Simulation summary

Formula, System, Theory, Remark, Alloy formation energy referenced to the corresponding In6TeSe3S2 and Al6TeSe3S2 sheets [meV atom⁻¹]
Al5InTeSe3S2, free-standing 2D crystal, LDA, doubtful: it includes the strain energy of another functional's geometry, -3.626